First-principles data

At the GGA-PBEsol level, α-PbO2-type tin(IV) oxide (space group No. 60) shows a conduction-band effective mass of 0.17 m0. Measurements on SnO2 (P42/mnm) find an electron mass of 0.3 m_e (density-of-states).

At the DFT-LDA level, NiPdCaP2(100) surface (space group No. 119) (8.0 Å film) shows a work function Φ of 4.17 eV.

At the r2SCAN+rVV10 level, Ni2Zr5(001) surface (space group No. 15) (9.3 Å film) shows a surface energy of 1.95 J/m².

According to DFT-LDA, neutral H at an interstitial site in ZnNi6Ru (space group No. 123) (32-atom cell) has a DOS near EF (about ±0.4 eV) of 1.347 states/eV per atom.